1. stannite Cu2GeHgS4 in I-42m, tetragonal: PBEsol (remark: without LO-TO splitting) top zone-centre optical mode 367 1/cm